DFT results

fluorinated β-Ga₂O₃ (010) surface with an F coverage of 11.6 nm⁻², reaction Ga* + 3 F* + 3 CH4(g) → Ga vacancy + Ga(CH3)3(g) + 3 HF(g) at a top Ga atom (originally bonded to 3 F and 2 O), cell area 1.37 nm² by RPBE//r²SCAN+rVV10 (remark: r2SCAN+rVV10 missed its lab check on which materials etch; the surface is metastable, as it has a lower form) → total reaction energy per atom removed 5.08 eV